Yb2CN2Cl2 in C2/m by PBEsol -> avg. NN distance at the Yb site (3 neighbors) 2.385 Å